reaction Mo(CH2CHCH2)Cp(CO)2* → Mo(CH2CCH2)Cp(CO)2* + H* on Mo(321) by r²SCAN+rVV10//rev-vdW-DF2 (remark: the same calculation in rev-vdW-DF2 missed its lab check; an adsorbate's ring lies on the surface, and has nearly left its metal; the barrier may be too low, as DFT didn't follow the whole path; the barrier may be far too high, as the path may not begin at the reactant's lowest pose) → activation barrier relative to the adsorbed reactant 0.80 eV
scission of surface-bound Rh(CH2CHCH2)3 into surface-bound Rh(CH2CHCH2)2 and CH2CHCH2 on Rh(211) predosed with O to 7.9 atoms/nm², 1.78 nm² cell by r²SCAN+rVV10//rev-vdW-DF2 (remark: the same calculation in rev-vdW-DF2 missed its lab check on clean surfaces' barriers; the slab's lower magnetic state isn't used) → activation barrier relative to the adsorbed reactant 0.31 eV, transition-state energy relative to the gas-phase reactant -2.21 eV
reaction Ir(MeCp)(chd)* → Ir(chd)* + (MeCp)* on Ir(111) precovered with 5.6 CO per nm², 1.61 nm² cell, chd: 1,3-cyclohexadiene by r²SCAN+rVV10//rev-vdW-DF2 (remark: the same calculation in rev-vdW-DF2 missed its lab check on clean surfaces' barriers; includes a transfer of charge that depends on the cell, and is probably overstated; DFT didn't follow the whole path) → activation barrier relative to the adsorbed reactant 0.76 eV
reaction chd* → cyclo[CH2CHCHCHCHCH]* + H* on Ru(0001) precovered with 2.5 acac per nm², 1.59 nm² cell, acac: acetylacetonate, chd: 1,3-cyclohexadiene by rev-vdW-DF2 (remark: this method missed its lab check on clean surfaces' barriers) → activation barrier relative to the adsorbed reactant 0.01 eV